First-principles data

freestanding (011)-oriented Hf0.5Zr0.5O2 thin film 8 cation layers thick, cut from the ferroelectric orthorhombic Pca2_1 phase, polar c axis, alternating Hf/Zr planes, (1×2) surface cell, 1 O²⁻ added to the positive face and as many removed from the negative face per 75 Å²
functional: r²SCAN+rVV10
remark: not checked against measurements
mean bond length in cation layer 7 (counted from the polarization's positive face): 2.131 Å
mean bond length in cation layer 8 (counted from the polarization's positive face): 2.065 Å

freestanding (001)-oriented HfO2 thin film 8 cation layers thick, cut from the ferroelectric orthorhombic Pca2_1 phase, c as the polar axis, each termination takes up 2 H2O per cell of area 26 Å², terminations named for their as-cleaved polarity
functional: r²SCAN+rVV10
remark: not checked against measurements; the film left that phase as it relaxed, and what it became depends on the search
mean bond length in cation layer 7 (counted from the polarization's positive face): 2.110 Å
mean bond length in cation layer 8 (counted from the polarization's positive face): 2.117 Å

a free-standing (101) film of 8 cation layers cut from polar orthorhombic (Pca21) ZrO2, polar axis c, with 4 H2O taken up on each face per 37 Å² cell
functional: r²SCAN+rVV10
remark: not checked against measurements; it may have no barrier to the lower form; only metastable
mean bond length in cation layer 7 (counted from the polarization's positive face): 2.144 Å
mean bond length in cation layer 8 (counted from the polarization's positive face): 2.139 Å